First-principles data

WC predicts that In substituting for Al (site 2 of 2) in SrCaAl4Si4 [P2/m] (12.5% In) has a D(E) averaged from about 0.4 eV below to about 0.4 eV above E_F of 0.147 states/eV per atom.
DFT-LDA gives face-centered cubic Pd (remark: doubtful) a D(E) averaged from about 0.4 eV below to about 0.4 eV above E_F of 1.547 states/eV per atom.
DFT (PBEsol) predicts that Pt substituting for Co (next to 6 Co, 3 Mo and 3 W) in WMo3Co4 [P-6m2] (6.25% Pt) (remark: doubtful) has a D(E) averaged from about 0.4 eV below to about 0.4 eV above E_F of 1.118 states/eV per atom, a total spin moment per cell of 7.344 μ_B and a highest spin magnetic moment among all atomic sites of 0.651 μ_B.
DFT (PBEsol) gives orthorhombic WTaN2 [Pmm2] a D(E) averaged from about 0.4 eV below to about 0.4 eV above E_F of 0.383 states/eV per atom.
DFT (PBEsol) predicts that orthorhombic Al4TaTi [Amm2] has a D(E) averaged from about 0.4 eV below to about 0.4 eV above E_F of 0.438 states/eV per atom.
DFT (PBE) predicts that an O-on-B substitution (O_B) in orthorhombic Mo3B [Cmcm] (1 out of 6) has a D(E) averaged from about 0.4 eV below to about 0.4 eV above E_F of 0.673 states/eV per atom.
r2SCAN meta-GGA gives a Pb-on-Ti substitution (Pb_Ti) in orthorhombic ordered Hf0.5Ti0.5N [Pmmn] (1 out of 8) a D(E) averaged from about 0.4 eV below to about 0.4 eV above E_F of 0.325 states/eV per atom.
AM05 gives orthorhombic Ni7PtCo2Fe2 [Pmm2] a D(E) averaged from about 0.4 eV below to about 0.4 eV above E_F of 1.032 states/eV per atom, a near-E_F spin polarization of -54.17 % and a highest spin magnetic moment among all atomic sites of 2.844 μ_B.
DFT (PBE) predicts that an Al-on-Si substitution (Al_Si) in rhombohedral Mg3Ca2Si [R-3m] (1 out of 4) has a D(E) averaged from about 0.4 eV below to about 0.4 eV above E_F of 0.631 states/eV per atom.
DFT (PBE) predicts that Mo substituting for Hf (next to 3 C and 3 N) in Hf2ZrCN2 [P3m1] (1 in 8) has a D(E) averaged from about 0.4 eV below to about 0.4 eV above E_F of 0.292 states/eV per atom.
DFT (PBEsol) predicts that trigonal ordered Sn0.125Ge0.625Si0.25 [P3m1] has a D(E) averaged from about 0.4 eV below to about 0.4 eV above E_F of 0.088 states/eV per atom.
MS2 gives orthorhombic VMo2WS8 [Pmm2] a D(E) averaged from about 0.4 eV below to about 0.4 eV above E_F of 0.223 states/eV per atom.
r2SCAN meta-GGA gives a neutral vacant Pd site (Va_Pd) in cubic Hf2Pd [Fm-3m] (simulation box of 24 atoms) a D(E) averaged from about 0.4 eV below to about 0.4 eV above E_F of 1.194 states/eV per atom.
DFT (PBEsol) predicts that a Pd-on-Ru substitution (Pd_Ru) in CsCl-type RuSi (x_Pd = 12.5%) has a D(E) averaged from about 0.4 eV below to about 0.4 eV above E_F of 0.357 states/eV per atom.
r2SCAN meta-GGA gives Na2HgSI [P4/mmm] (remark: doubtful) a D(E) averaged from about 0.4 eV below to about 0.4 eV above E_F of 0.062 states/eV per atom.
r2SCAN+D3(BJ)-ATM predicts that Sb substituting for Se (site 1 of 2) in TiNbW2S4Se4 [P-6m2] (25% Sb) has a D(E) averaged from about 0.4 eV below to about 0.4 eV above E_F of 0.538 states/eV per atom.
DFT (PBE) predicts that monoclinic Lu3YMg2 [C2] has a D(E) averaged from about 0.4 eV below to about 0.4 eV above E_F of 1.300 states/eV per atom and a formation energy referenced to the R32 phases of MgY2 and MgLu2 of 3.310 meV per atom.
DFT (PBEsol) predicts that tetragonal Sc2BC2 [I4/mmm] has a D(E) averaged from about 0.4 eV below to about 0.4 eV above E_F of 0.359 states/eV per atom.
DFT (PBEsol) gives PbCaH4 [Pmn21] a D(E) averaged from about 0.4 eV below to about 0.4 eV above E_F of 0.039 states/eV per atom.
GFN1-xTB (tight binding) gives a Sb-on-S substitution (Sb_S) in hexagonal WNbS2Se2 [P-6m2] (x_Sb = 12.5%) (remark: doubtful: it relaxed to a cell whose proportions differ from the given one's by over 8%) a D(E) averaged from about 0.4 eV below to about 0.4 eV above E_F of 0.457 states/eV per atom.
DFT (PBEsol) predicts that a Sb-on-Sn substitution (Sb_Sn) in trigonal Si3Ge2Sn [P3m1] (1 out of 4) has a D(E) averaged from about 0.4 eV below to about 0.4 eV above E_F of 0.172 states/eV per atom.
DFT (PBE) gives a Bi-on-Nb substitution (Bi_Nb) (site 1 of 3) in rhombohedral Nb6TaC7 [R-3m] (x_Bi = 16.7%) (remark: doubtful: the average over energy may be far from the value at the Fermi level itself, and can even change the other way) a D(E) averaged from about 0.4 eV below to about 0.4 eV above E_F of 0.353 states/eV per atom.
DFT (PBE) gives L12 Ni3Cu a D(E) averaged from about 0.4 eV below to about 0.4 eV above E_F of 1.326 states/eV per atom, a near-E_F spin polarization of -51.54 %, a Drude ħω_p (rms average over x, y and z) of 5.780 eV, a product of resistivity and electron mean free path, averaged over directions of 6.553 10⁻¹⁶ Ω m² and a ΔH_mix from the Fm-3m end members Ni and Cu of 33.23 meV per atom.
LAK gives orthorhombic Al2Ni3Be [Cmmm] a D(E) averaged from about 0.4 eV below to about 0.4 eV above E_F of 0.484 states/eV per atom.